Relaxed structures from a DFT study of these cases:
- the H-O pair (interstitial H and O off-centre on a vacant Ni site) in NiSi (Pnma); MnP type structure, 96-site supercell
- interstitial H in NiSi (Pnma); MnP type structure, 96-site supercell
- O off-centre on a vacant Ni site in NiSi (Pnma); MnP type structure, 96-site supercell

They can include metastable forms, forms that only their symmetry keeps from distorting, and reference structures, such as a clean host or a free molecule. Many lattices were held, and may come from another functional. Learned potentials proposed many of the starting structures, and made any amorphous part.

A supercell with interstitial H and O in place of Ni (1 H, 47 Ni, 1 O and 48 Si atoms), relaxed in r2SCAN:
97
Lattice="0 0 -11.1399 0 -10.0301 -5.5699 -10.2255 0 -5.5699" pbc="T T T"
Ni -10.177 -9.186 -21.221
Si -9.323 -9.149 -19
Si -9.259 -5.72 -18.982
O -10.176 -4.179 -18.875
Ni -7.697 -7.531 -18.435
Ni -5.145 -7.544 -17.759
Si -6.768 -9.195 -17.164
Si -6.706 -5.887 -17.169
Si -3.467 -7.547 -16.261
H -10.159 -4.179 -16.344
Si -8.457 -4.179 -16.328
Si -8.597 -7.504 -16.233
Si -8.597 -0.855 -16.233
Ni -10.177 -9.202 -15.652
Ni -5.077 -9.2 -15.659
Ni -10.204 -5.805 -15.652
Ni -10.204 -2.553 -15.652
Ni -5.059 -5.862 -15.643
Ni -7.644 -9.205 -14.974
Ni -2.502 -9.185 -14.981
Ni -2.523 -5.901 -14.962
Ni -7.636 -5.839 -14.976
Ni -7.636 -2.519 -14.976
Si -6.037 -7.529 -14.384
Si -0.885 -7.5 -14.369
Si -6.028 -4.179 -14.39
Si -6.037 -0.829 -14.384
Si -4.204 -9.19 -13.478
Si -9.313 -5.84 -13.454
Si -9.313 -2.519 -13.454
Si -9.323 -9.24 -13.43
Si -4.23 -5.872 -13.448
Si -4.23 -2.486 -13.448
Ni -7.725 -7.537 -12.876
Ni -2.606 -7.549 -12.883
Ni -7.708 -4.179 -12.866
Ni -2.711 -4.179 -12.861
Ni -7.725 -0.822 -12.876
Ni -2.606 -0.81 -12.883
Ni -5.167 -7.541 -12.182
Ni -0.029 -7.381 -12.199
Ni -5.184 -4.179 -12.189
Ni -5.167 -0.818 -12.182
Si -6.768 -9.194 -11.594
Si -1.602 -9.171 -11.613
Si -6.76 -5.86 -11.604
Si -1.707 -5.853 -11.606
Si -6.76 -2.498 -11.604
Si -1.707 -2.505 -11.606
Si -8.583 -7.515 -10.679
Si -3.46 -7.535 -10.684
Si -8.595 -4.179 -10.673
Si -3.472 -4.179 -10.675
Si -8.583 -0.843 -10.679
Si -3.46 -0.824 -10.684
Ni -5.077 -9.189 -10.089
Ni -10.193 -5.882 -10.126
Ni -5.066 -5.865 -10.094
Ni -10.193 -2.477 -10.126
Ni -5.066 -2.494 -10.094
Ni -7.644 -9.183 -9.404
Ni -2.502 -9.203 -9.411
Ni -2.507 -5.86 -9.4
Ni -7.641 -5.833 -9.4
Ni -7.641 -2.525 -9.4
Ni -2.507 -2.498 -9.4
Si -6.032 -7.518 -8.821
Si -0.897 -7.532 -8.825
Si -5.966 -4.179 -8.849
Si -6.032 -0.841 -8.821
Si -0.897 -0.826 -8.825
Si -0.964 -4.179 -8.749
Si -4.204 -9.198 -7.908
Si -4.187 -5.878 -7.887
Si -4.187 -2.481 -7.887
Si -9.259 -2.638 -7.842
Ni -2.586 -7.556 -7.315
Ni -7.534 -4.179 -7.273
Ni -2.624 -4.179 -7.265
Ni -7.697 -0.828 -7.295
Ni -2.586 -0.803 -7.315
Ni -0.038 -7.528 -6.638
Ni -5.108 -4.179 -6.625
Ni -0.056 -4.179 -6.606
Ni -5.145 -0.814 -6.619
Ni -0.038 -0.831 -6.638
Si -1.602 -9.218 -6.043
Si -1.656 -5.88 -6.046
Si -6.706 -2.471 -6.029
Si -1.656 -2.478 -6.046
Si -3.481 -4.179 -5.073
Si -3.467 -0.811 -5.121
Ni -5.059 -2.497 -4.503
Ni -2.523 -2.458 -3.822
Si -1.104 -4.179 -3.469
Si -0.885 -0.859 -3.229
Ni -0.029 -0.977 -1.059

A supercell with interstitial H and O in place of Ni (1 H, 47 Ni, 1 O and 48 Si atoms), relaxed in r2SCAN:
97
Lattice="0 0 -11.1399 0 -10.0301 -5.5699 -10.2255 0 -5.5699" pbc="T T T"
Ni -10.2 -9.331 -21.218
Si -9.346 -9.221 -19.052
Si -9.32 -5.887 -19.05
Ni -7.719 -7.548 -18.445
Ni -5.148 -7.526 -17.766
Si -6.758 -9.175 -17.155
Si -6.753 -5.88 -17.185
Si -3.467 -7.529 -16.252
Si -8.412 -4.158 -16.291
Si -8.562 -0.861 -16.264
Si -8.619 -7.491 -16.243
H -10.209 -4.14 -16.199
Ni -10.189 -9.168 -15.658
Ni -5.076 -9.184 -15.663
Ni -5.067 -5.865 -15.664
Ni -10.221 -5.716 -15.638
Ni -7.637 -9.154 -14.97
Ni -2.53 -9.199 -14.991
Ni -7.631 -5.853 -14.976
Ni -2.51 -5.875 -14.972
Ni -7.517 -2.498 -14.997
Si -0.91 -7.574 -14.419
Si -6.023 -7.516 -14.379
Si -5.99 -4.19 -14.388
Si -5.997 -0.818 -14.392
Si -9.329 -9.163 -13.473
Si -4.199 -9.206 -13.469
Si -4.189 -5.857 -13.459
Si -9.335 -5.817 -13.47
Si -4.184 -2.503 -13.444
Si -9.118 -2.513 -13.22
Ni -2.595 -7.559 -12.886
Ni -7.721 -7.505 -12.874
Ni -7.696 -4.223 -12.872
Ni -2.581 -4.163 -12.878
Ni -7.706 -0.788 -12.879
Ni -2.592 -0.838 -12.885
Ni -5.155 -7.532 -12.194
Ni -0.052 -7.526 -12.2
Ni -5.163 -4.185 -12.198
Ni -0.028 -4.192 -12.233
Ni -5.171 -0.826 -12.201
Si -6.775 -9.185 -11.598
Si -1.643 -9.207 -11.606
Si -6.751 -5.874 -11.586
Si -1.673 -5.872 -11.641
Si -6.753 -2.505 -11.614
Si -1.596 -2.478 -11.553
Si -8.62 -7.554 -10.672
Si -3.469 -7.524 -10.683
Si -3.483 -4.182 -10.71
Si -3.499 -0.822 -10.705
Si -8.566 -4.208 -10.641
Si -8.58 -0.808 -10.648
Ni -5.067 -9.185 -10.102
Ni -10.189 -5.874 -10.084
Ni -5.069 -5.859 -10.091
Ni -10.172 -2.51 -10.07
Ni -5.115 -2.506 -10.085
Ni -2.675 -2.506 -9.45
Ni -7.628 -9.19 -9.405
Ni -2.507 -9.179 -9.414
Ni -7.629 -5.894 -9.399
Ni -2.53 -5.838 -9.421
Ni -7.631 -2.504 -9.41
O -0.05 -2.548 -8.949
Si -0.962 -0.99 -8.894
Si -6.021 -7.533 -8.814
Si -0.919 -7.481 -8.846
Si -6.038 -4.199 -8.829
Si -0.986 -4.071 -8.75
Si -6.044 -0.812 -8.826
Si -4.19 -9.192 -7.901
Si -4.202 -5.844 -7.892
Si -9.307 -2.494 -7.871
Si -4.254 -2.502 -7.873
Ni -2.593 -7.507 -7.308
Ni -7.714 -4.19 -7.321
Ni -2.618 -4.154 -7.272
Ni -2.575 -0.861 -7.316
Ni -7.723 -0.814 -7.317
Ni -0.053 -7.503 -6.634
Ni -5.16 -4.188 -6.616
Ni -0.037 -4.215 -6.551
Ni -5.154 -0.817 -6.62
Ni -0.029 -0.808 -6.581
Si -6.73 -2.478 -6.059
Si -1.639 -9.203 -6.048
Si -1.658 -5.851 -6.019
Si -1.627 -2.5 -6.016
Si -3.476 -4.185 -5.082
Si -3.464 -0.829 -5.109
Ni -5.044 -2.502 -4.514
Ni -2.513 -2.501 -3.835
Si -0.917 -4.19 -3.271
Si -0.91 -0.825 -3.262
Ni -0.042 -0.818 -1.075

A supercell with interstitial H and O in place of Ni (1 H, 47 Ni, 1 O and 48 Si atoms), relaxed in r2SCAN:
97
Lattice="0 0 -11.1399 0 -10.0301 -5.5699 -10.2255 0 -5.5699" pbc="T T T"
Ni -10.191 -9.206 -21.234
Si -9.286 -5.867 -19.066
Si -9.318 -9.193 -19.038
Ni -7.71 -7.538 -18.449
Ni -5.145 -7.571 -17.755
Ni -10.085 -4.179 -17.802
Si -6.765 -9.206 -17.166
Si -6.715 -5.895 -17.195
Si -3.456 -7.551 -16.255
Si -8.388 -4.179 -16.281
Si -8.584 -7.515 -16.248
Si -8.584 -0.844 -16.248
Ni -10.191 -9.183 -15.664
Ni -5.067 -9.208 -15.66
Ni -5.058 -5.865 -15.662
Ni -10.217 -5.843 -15.659
Ni -10.217 -2.515 -15.659
Ni -7.633 -9.19 -14.981
Ni -2.507 -9.204 -14.985
Ni -7.629 -5.855 -14.978
Ni -2.517 -5.872 -14.989
Ni -7.629 -2.503 -14.978
Si -6.015 -7.527 -14.385
Si -0.916 -7.511 -14.405
Si -6.02 -4.179 -14.385
Si -6.015 -0.832 -14.385
Si -9.318 -9.195 -13.468
Si -4.169 -9.163 -13.462
Si -9.317 -5.85 -13.456
Si -4.223 -5.828 -13.471
Si -9.317 -2.509 -13.456
Si -4.223 -2.531 -13.471
Ni -7.72 -7.529 -12.887
Ni -2.589 -7.409 -12.872
Ni -7.734 -4.179 -12.872
Ni -2.589 -0.95 -12.872
Ni -7.72 -0.829 -12.887
Ni -5.163 -7.53 -12.19
Ni -0.026 -7.517 -12.202
Ni -5.254 -4.179 -12.199
Ni -5.163 -0.829 -12.19
Si -1.622 -5.759 -11.667
O -2.472 -4.179 -11.727
Si -1.622 -2.599 -11.667
Si -6.765 -9.182 -11.596
Si -1.644 -9.153 -11.632
Si -6.784 -5.864 -11.61
Si -6.784 -2.494 -11.61
Si -8.595 -7.52 -10.68
Si -3.449 -7.506 -10.698
Si -8.592 -4.179 -10.663
Si -3.449 -0.852 -10.698
Si -8.595 -0.838 -10.68
H -0.058 -4.179 -10.568
Si -3.656 -4.179 -10.447
Ni -5.067 -9.181 -10.09
Ni -5.075 -5.9 -10.094
Ni -10.195 -5.832 -10.09
Ni -10.195 -2.527 -10.09
Ni -5.075 -2.459 -10.094
Ni -7.633 -9.198 -9.411
Ni -2.507 -9.184 -9.415
Ni -7.61 -5.855 -9.416
Ni -2.528 -5.891 -9.362
Ni -7.61 -2.503 -9.416
Ni -2.528 -2.468 -9.362
Si -6.029 -7.547 -8.805
Si -0.914 -7.528 -8.812
Si -6.015 -4.179 -8.837
Si -6.029 -0.812 -8.805
Si -0.914 -0.83 -8.812
Si -0.972 -4.179 -8.743
Si -4.169 -9.226 -7.892
Si -4.211 -5.882 -7.862
Si -9.286 -2.492 -7.926
Si -4.211 -2.476 -7.862
Ni -2.596 -7.542 -7.299
Ni -7.655 -4.179 -7.317
Ni -2.635 -4.179 -7.261
Ni -7.71 -0.821 -7.309
Ni -2.596 -0.816 -7.299
Ni -0.051 -7.532 -6.626
Ni -5.147 -4.179 -6.623
Ni -0.05 -4.179 -6.609
Ni -5.145 -0.787 -6.615
Ni -0.051 -0.827 -6.626
Si -1.644 -9.236 -6.062
Si -6.715 -2.463 -6.055
Si -1.653 -5.861 -6.032
Si -1.653 -2.497 -6.032
Si -3.475 -4.179 -5.06
Si -3.456 -0.808 -5.115
Ni -5.058 -2.493 -4.522
Ni -2.517 -2.486 -3.849
Si -0.916 -0.847 -3.265
Si -0.991 -4.179 -3.178
Ni -0.026 -0.842 -1.062

A supercell with interstitial H and O in place of Ni (1 H, 47 Ni, 1 O and 48 Si atoms), relaxed in r2SCAN:
97
Lattice="0 0 -11.1399 0 -10.0301 -5.5699 -10.2255 0 -5.5699" pbc="T T T"
Ni -10.196 -9.234 -21.279
Si -9.268 -9.069 -18.976
Si -9.258 -6.002 -18.979
O -10.192 -7.534 -18.905
Ni -7.558 -7.533 -18.404
Ni -5.111 -7.531 -17.768
Si -6.708 -5.866 -17.167
Si -6.737 -9.208 -17.145
Si -8.668 -7.524 -16.325
Si -8.441 -4.198 -16.278
Si -3.473 -7.524 -16.236
Si -8.579 -0.831 -16.249
Ni -5.061 -9.198 -15.652
Ni -10.184 -9.212 -15.637
Ni -10.192 -5.827 -15.635
Ni -5.059 -5.848 -15.645
Ni -10.191 -2.494 -15.646
Ni -7.641 -9.173 -14.973
Ni -2.524 -9.244 -14.976
Ni -7.641 -5.872 -14.978
Ni -2.525 -5.808 -14.966
Ni -7.641 -2.5 -14.979
Si -1.107 -7.527 -14.642
Si -6.042 -7.523 -14.397
Si -6.031 -4.179 -14.378
Si -6.033 -0.826 -14.39
Si -4.232 -9.206 -13.462
Si -4.228 -5.841 -13.45
Si -4.205 -2.513 -13.465
Si -9.319 -9.2 -13.45
Si -9.312 -5.834 -13.446
Si -9.314 -2.47 -13.428
Ni -7.718 -7.52 -12.87
Ni -2.708 -7.536 -12.861
Ni -7.715 -4.163 -12.867
Ni -2.593 -4.177 -12.874
Ni -2.599 -0.857 -12.889
Ni -7.697 -0.838 -12.864
Ni -5.186 -7.525 -12.191
Ni -0.003 -4.318 -12.211
Ni -5.158 -4.17 -12.178
Ni -5.157 -0.843 -12.191
Si -6.765 -9.195 -11.602
Si -1.663 -9.172 -11.584
Si -1.685 -5.902 -11.602
Si -6.76 -5.846 -11.603
Si -6.759 -2.504 -11.595
Si -1.64 -2.508 -11.625
Si -8.609 -7.523 -10.682
Si -3.476 -7.529 -10.67
Si -8.569 -4.185 -10.669
Si -3.448 -4.177 -10.683
Si -3.479 -0.852 -10.696
Si -8.586 -0.823 -10.66
H -0.1 -4.172 -10.532
Ni -5.069 -9.202 -10.094
Ni -10.194 -5.814 -10.132
Ni -5.064 -5.846 -10.094
Ni -10.174 -2.517 -10.077
Ni -5.071 -2.513 -10.087
Ni -7.65 -9.172 -9.4
Ni -2.502 -9.203 -9.396
Ni -7.643 -5.88 -9.399
Ni -2.503 -5.841 -9.398
Ni -7.63 -2.516 -9.402
Ni -2.51 -2.49 -9.409
Si -5.979 -7.526 -8.839
Si -0.915 -7.524 -8.847
Si -6.021 -4.191 -8.828
Si -6.038 -0.832 -8.819
Si -0.888 -0.805 -8.793
Si -0.939 -4.148 -8.726
Si -4.187 -9.213 -7.893
Si -4.186 -5.836 -7.889
Si -9.309 -2.546 -7.87
Si -4.21 -2.493 -7.9
Ni -2.593 -7.52 -7.299
Ni -7.682 -4.176 -7.307
Ni -2.621 -4.139 -7.283
Ni -7.719 -0.841 -7.304
Ni -2.603 -0.837 -7.305
Ni -0.054 -7.514 -6.642
Ni -5.151 -4.169 -6.621
Ni -0.038 -4.157 -6.603
Ni -5.156 -0.834 -6.611
Ni -0.026 -0.714 -6.631
Si -1.648 -9.217 -6.065
Si -1.657 -5.824 -6.051
Si -6.739 -2.485 -6.044
Si -1.616 -2.472 -6.027
Si -3.48 -4.156 -5.105
Si -3.455 -0.837 -5.107
Ni -5.075 -2.498 -4.513
Ni -2.509 -2.517 -3.83
Si -0.889 -4.204 -3.234
Si -0.9 -0.862 -3.238
Ni -0.039 -0.862 -1.054

A supercell with interstitial H and O in place of Ni (1 H, 47 Ni, 1 O and 48 Si atoms), relaxed in r2SCAN:
97
Lattice="0 0 -11.1399 0 -10.0301 -5.5699 -10.2255 0 -5.5699" pbc="T T T"
Ni -10.202 -9.328 -21.219
Si -9.341 -9.22 -19.052
Si -9.326 -5.872 -19.033
Ni -7.72 -7.532 -18.443
Ni -5.151 -7.517 -17.766
Si -6.753 -9.173 -17.164
Si -6.765 -5.86 -17.173
Si -3.465 -7.52 -16.254
Si -8.519 -4.182 -16.25
Si -8.541 -0.834 -16.254
Si -8.616 -7.501 -16.241
Ni -10.187 -9.186 -15.656
Ni -5.078 -9.177 -15.66
Ni -5.064 -5.862 -15.668
Ni -10.191 -5.736 -15.647
Ni -7.627 -9.164 -14.973
Ni -2.532 -9.184 -14.983
Ni -7.62 -5.873 -14.968
Ni -2.504 -5.865 -14.976
Ni -7.525 -2.505 -14.989
Si -0.904 -7.567 -14.415
Si -6.019 -7.517 -14.376
Si -5.999 -4.196 -14.396
Si -5.999 -0.817 -14.398
Si -9.315 -9.159 -13.482
Si -4.195 -9.203 -13.456
Si -4.189 -5.855 -13.466
Si -9.339 -5.833 -13.476
Si -4.192 -2.51 -13.459
Si -9.123 -2.511 -13.228
Ni -7.717 -7.509 -12.871
Ni -2.587 -7.533 -12.877
Ni -7.7 -4.23 -12.878
Ni -2.584 -4.169 -12.879
Ni -2.584 -0.853 -12.87
Ni -7.702 -0.789 -12.882
Ni -5.151 -7.528 -12.194
Ni -0.048 -7.536 -12.198
Ni -5.165 -4.188 -12.205
Ni -0.021 -4.167 -12.2
Ni -5.158 -0.831 -12.204
Si -6.769 -9.185 -11.597
Si -1.647 -9.203 -11.606
Si -6.754 -5.873 -11.584
Si -1.632 -5.844 -11.616
Si -6.746 -2.508 -11.625
Si -1.7 -2.499 -11.531
H -0.076 -2.919 -11.25
Si -8.619 -7.547 -10.669
Si -3.462 -7.521 -10.684
Si -8.568 -4.205 -10.651
Si -3.498 -4.199 -10.699
Si -8.571 -0.809 -10.662
Si -3.514 -0.808 -10.675
Ni -5.064 -9.181 -10.098
Ni -10.186 -5.862 -10.076
Ni -5.072 -5.862 -10.091
Ni -10.17 -2.507 -10.093
Ni -5.114 -2.51 -10.085
Ni -7.623 -9.175 -9.398
Ni -2.508 -9.186 -9.41
Ni -7.635 -5.881 -9.396
Ni -2.528 -5.848 -9.417
Ni -7.611 -2.502 -9.428
Ni -2.683 -2.514 -9.44
O -0.052 -2.527 -8.96
Si -0.968 -0.978 -8.883
Si -6.021 -7.526 -8.809
Si -0.914 -7.486 -8.85
Si -6.04 -4.2 -8.821
Si -0.954 -4.077 -8.826
Si -6.036 -0.814 -8.82
Si -4.187 -9.192 -7.895
Si -4.199 -5.841 -7.891
Si -9.289 -2.488 -7.925
Si -4.254 -2.509 -7.865
Ni -2.592 -7.507 -7.31
Ni -7.721 -4.183 -7.313
Ni -2.59 -4.165 -7.3
Ni -2.581 -0.858 -7.313
Ni -7.722 -0.828 -7.309
Ni -0.05 -7.526 -6.629
Ni -5.162 -4.186 -6.614
Ni -0.032 -4.217 -6.57
Ni -5.163 -0.827 -6.614
Ni -0.033 -0.806 -6.584
Si -1.649 -9.202 -6.042
Si -1.645 -5.851 -6.027
Si -6.758 -2.507 -6.033
Si -1.628 -2.507 -6.034
Si -3.469 -4.185 -5.102
Si -3.468 -0.83 -5.11
Ni -5.047 -2.507 -4.516
Ni -2.515 -2.505 -3.845
Si -0.913 -4.175 -3.264
Si -0.909 -0.838 -3.259
Ni -0.033 -0.788 -1.083

A supercell with interstitial H and O in place of Ni (1 H, 47 Ni, 1 O and 48 Si atoms), relaxed in r2SCAN:
97
Lattice="0 0 -11.1399 0 -10.0301 -5.5699 -10.2255 0 -5.5699" pbc="T T T"
Ni -10.174 -9.182 -21.223
Si -9.312 -9.149 -19.008
Si -9.259 -5.724 -18.988
O -10.169 -4.18 -18.978
Ni -7.693 -7.523 -18.429
Ni -5.153 -7.532 -17.759
Si -6.758 -9.191 -17.166
Si -6.73 -5.857 -17.145
Si -3.469 -7.539 -16.267
Si -8.664 -4.179 -16.331
Si -8.578 -7.508 -16.23
Si -8.581 -0.852 -16.23
Ni -10.173 -9.206 -15.653
Ni -5.076 -9.191 -15.653
Ni -10.173 -5.875 -15.629
Ni -5.054 -5.853 -15.647
Ni -10.177 -2.486 -15.631
Ni -7.634 -9.2 -14.97
Ni -2.506 -9.171 -14.977
Ni -2.516 -5.894 -14.976
Ni -7.636 -5.824 -14.975
Ni -7.636 -2.533 -14.973
Si -6.038 -7.517 -14.387
Si -0.882 -7.495 -14.368
Si -6.036 -4.179 -14.396
Si -6.038 -0.841 -14.386
Si -4.205 -9.185 -13.469
Si -4.217 -5.861 -13.453
Si -4.217 -2.497 -13.452
Si -9.312 -9.241 -13.437
Si -9.313 -5.86 -13.448
Si -9.315 -2.497 -13.449
Ni -7.715 -7.538 -12.872
Ni -2.602 -7.527 -12.88
Ni -7.717 -4.178 -12.872
Ni -7.715 -0.821 -12.87
Ni -2.602 -0.828 -12.879
Ni -2.684 -4.176 -12.816
Ni -5.163 -7.531 -12.184
Ni -0.015 -7.398 -12.205
Ni -5.169 -4.18 -12.188
Ni -5.161 -0.828 -12.182
H -1.386 -4.221 -11.991
Si -6.759 -9.198 -11.596
Si -1.61 -9.168 -11.609
Si -6.765 -5.856 -11.612
Si -6.763 -2.502 -11.61
Si -1.672 -5.927 -11.54
Si -1.678 -2.437 -11.543
Si -8.57 -7.53 -10.68
Si -3.479 -7.54 -10.669
Si -8.601 -4.179 -10.687
Si -8.57 -0.829 -10.68
Si -3.477 -0.817 -10.667
Si -3.557 -4.178 -10.594
Ni -10.185 -5.913 -10.16
Ni -10.185 -2.446 -10.158
Ni -5.077 -9.199 -10.084
Ni -5.093 -5.878 -10.086
Ni -5.091 -2.479 -10.083
Ni -7.634 -9.191 -9.4
Ni -2.505 -9.213 -9.408
Ni -2.51 -5.859 -9.4
Ni -7.643 -5.831 -9.407
Ni -7.642 -2.528 -9.404
Ni -2.51 -2.499 -9.397
Si -0.897 -7.556 -8.803
Si -6.036 -7.526 -8.813
Si -5.98 -4.179 -8.839
Si -0.906 -4.18 -8.847
Si -6.035 -0.832 -8.81
Si -0.898 -0.802 -8.805
Si -4.206 -9.203 -7.9
Si -4.189 -5.872 -7.887
Si -4.188 -2.486 -7.885
Si -9.261 -2.635 -7.849
Ni -2.595 -7.562 -7.319
Ni -7.555 -4.179 -7.262
Ni -2.592 -4.179 -7.308
Ni -7.694 -0.837 -7.288
Ni -2.593 -0.795 -7.316
Ni -0.033 -7.552 -6.63
Ni -5.112 -4.18 -6.627
Ni -0.053 -4.179 -6.638
Ni -5.152 -0.825 -6.616
Ni -0.032 -0.807 -6.629
Si -1.648 -5.883 -6.076
Si -1.647 -2.476 -6.075
Si -1.61 -9.219 -6.039
Si -6.73 -2.502 -6.005
Si -3.47 -4.179 -5.102
Si -3.468 -0.819 -5.125
Ni -5.054 -2.505 -4.505
Ni -2.515 -2.465 -3.834
Si -1.086 -4.18 -3.579
Si -0.883 -0.862 -3.228
Ni -0.017 -0.962 -1.064
